According to HSE, BeZn4S3Te2 (space group R3m) (+2% biaxial strain in the (10-10) plane) has a V/N of 22.8 A^3/atom.
At the r²SCAN level, MgSc2Hf (space group P4/mmm) shows a V/N of 23.4 A^3/atom.
According to GGA-PBEsol, Sc2ZrN2 (space group Immm) has a V/N of 13.8 A^3/atom.
At the GGA-PBEsol level, Zn3SSe2 (space group I-4m2) (+1.6% biaxial strain in the (001) plane) shows a V/N of 21.5 A^3/atom.